First-principles data

crystal, system, theory, remark, ¹⁷O quadrupole coupling constant (C_Q) [MHz], quadrupolar asymmetry parameter η_Q
amorphous InGaZnO4 with a low mass density of 4.75 g cm⁻³, "O atom (neighbours Ga at 1.83 Å (which has 4 O), Zn at 1.90 Å (3 O), In at 2.10 Å (5 O); 2.88 Å from the defect) at an O vacancy (charge +2; the missing O was bonded to 2 Ga and 1 Zn; nearest metals Ga at 2.5 Å, Ga at 2.9 Å, Zn at 3.0 Å, Ga at 3.6 Å and In at 3.8 Å)", DFT-r2SCAN, such values missed their lab check; a learned potential made the glass, 6.11, 0.52